First-principles data

LAK gives SnPb4Se4Te [R3m] (remark: doubtful: it includes the strain energy of another functional's geometry) an energy of formation of -0.5 eV/atom.
DFT-HSE06 predicts that TaRb2FrTe4 [I-42m] (atomic ordering with I222 symmetry) has an energy relative to the I-42m order of 0.010 meV/atom.
DFT-r2SCAN gives Mn5Ni6Al [Immm] a volume of 12 Å³/atom.
MACE-MPA-0 (machine-learned potential) predicts that Ca2PdAu3Al2 [P3m1] (remark: without LO-TO splitting) has a top optical phonon of 246 cm-1.
MGGAC predicts that tetragonal CHN has a mean electron mass of 1.06 m_e.
DFT-HSE06 predicts that Mg2Pb2SnSe5 [I4/mmm] (at 8 GPa) has a calculated smallest direct gap of 0.187 eV.
DFT-r2SCAN predicts that Hf2Zr2Al3 [P6/mmm] (-1% biaxial strain in the (0001) plane) has a lattice constant a of 5.325 Å, a lattice constant c of 5.449 Å, a density of 7.699 g/cm³, a mean distance to the nearest neighbour of 2.773 Å, a shortest distance from Al to its first shell of neighbours of 2.662 Å and a longest distance from Al to its first shell of neighbours of 3.128 Å.
DFT-r2SCAN gives Mn3PdPt2 [P3m1] (remark: not the ground state) an energy of formation of -0.2 eV/atom.
mBEEF predicts that CuRu4Ta3 [Pmmm] (uniaxial strain ∥ [001]: +2%) has a density of states within about 0.2 eV of the Fermi level of 0.301 states/eV per atom.
GW (G0W0@PBEsol) predicts that B2F3I3 [P-6] (pressurized to 1 GPa) has a calculated band gap of 4.6 eV.
PET-OMAD-S (machine-learned potential) gives Ga7N3As4 [R3m] (pressurized to 8 GPa) a volume of 16 Å³/atom.
HSE06+D3(BJ) gives 1T-TiS2 ([1-100], [11-20] shear strain component = +3%) (remark: doubtful) a calculated band gap of 0.5 eV. When unstrained TiS2 (C6 (CdI2 type), P-3m1) is measured, the optical gap is 0.7 eV (298 K, near-stoichiometric, slightly Ti-rich).
DFT-r2SCAN gives Cd2SiGeP3Bi [P1] a hole mass (harmonic mean over directions) of 0.148 m_e.
DFT (LDA) gives ZnMgCo4Hf2 [Amm2] a density of states within about 0.2 eV of the Fermi level of 0.530 states/eV per atom.
PBEsol+DMFT predicts that CaFe2C2 [I4/mmm] (at 2 GPa) has a largest lasting moment of a d shell in the paramagnet of 0.178 μB, a largest instantaneous moment of a d shell of 1.682 μB and a mass enhancement of the quasiparticles of 1.279.
r2SCAN+rVV10 gives SrYAgSe3 [Cmcm] (+1% biaxial strain in the (100) plane) a calculated smallest direct gap of 1.945 eV.